gas-phase proton-transfer reaction Ta(CH3)3Cl2 + HI → Ta(CH3)2Cl2I + CH4 / ωB97X-D3(BJ) / d(Ta–I) of the new bond in the first product 2.62 Å / Mayer bond order between the newly bonded Ta and I atoms in the first product 1.18 / Hirshfeld charge of Ta in the first product 0.59 e / new H–C bond length in the second product 1.10 Å / Mayer bond order between the newly bonded H and C atoms in the second product 1.00